compound; case; method; shortest bond length Ga-Cl [Å]; longest bond length Ga-Cl [Å]; bond length Ga-N (to the surface) [Å]; height above the adsorbate-free surface's top heavy atom [Å]
(0001) face of beta-Si3N4 bearing 6.0 NH2 and 6.0 NH species per square nanometre; Ga atom (bonded to 3 Cl, and to N of the surface) of intact adsorbed GaCl3, coverage = 0.67/nm2; r2SCAN+rVV10; 2.16; 2.17; 1.97; 1.9